Simulation summary

When a La–F defect pair (La_Zr–F_O) in baddeleyite (ZrO₂) (charge +1, spin 1/2, on the O site with 3 Zr at a mean 2.09 Å, about C1 symmetry, nucleus: Zr with 7 O at 2.02 to 2.37 Å, 2.12 Å from the atom with the most spin) is calculated with DD-PBE0 on HSE06 geometries (remark: a lower, rearranged state exists; the isotropic part lacks core polarization), the Zr-91 spin-dipolar hyperfine constant A_dip (A∥ = A_iso + 2A_dip) is -1.23 MHz.